Formula & Symmetry & System & Method & Density of states within about 0.2 eV of the Fermi level [states/eV per atom] \\
\hline
ZrCu3 (0001) & P63/mmc & 8.4 Å film & r2SCAN+SOC & 0.752 \\